At the r2SCAN level, TaNb2W4Al [No. 123] (+3.6% biaxial strain in the (110) plane, other dimensions held) shows a mean nearest-neighbour distance of 2.835 Å, a shortest Al nearest-neighbour distance of 2.883 Å and a d_max from Al to its first coordination shell of 2.883 Å. At the PBE level, Zr2CN [No. 166] (+1.5% biaxial strain in the (0001) plane) shows a V/N of 12.9 Å³ per atom.